Simulation summary

triclinic CaGeO3 (space group P-1) by HSE06 → theoretical bandgap energy 5.22 eV
Zn2TeSe (space group P-4m2) by HSE06 → theoretical bandgap energy 1.95 eV [observed: ZnSe0.5Te0.5 (alloy, F-43m): band gap 2.12 eV]
monoclinic thallium antimonide TlSb (space group C2/m) by HSE06 → theoretical bandgap energy 0.00 eV
chalcopyrite ZnSiP2 by DD-r²SCANH with spin-orbit coupling → theoretical bandgap energy 2.04 eV [observed: band gap 2.07 eV (chalcopyrite, 298 K, pseudodirect, possibly indirect)]
rhombohedral lithium tantalum oxide Li7TaO6 (space group R3) by HSE06 → theoretical bandgap energy 6.13 eV
monoclinic Hg3SeS2 (space group Cc) by vdW-DF-cx → theoretical bandgap energy 0.00 eV
monoclinic CaTeO3 (space group P2_1) by HSE06 → theoretical bandgap energy 4.72 eV
alpha-LiGaO2 (space group R-3m) by HSE06 → theoretical bandgap energy 5.95 eV [observed: LiGaO2 (orthorhombic, Pna21): band gap 5.6 eV]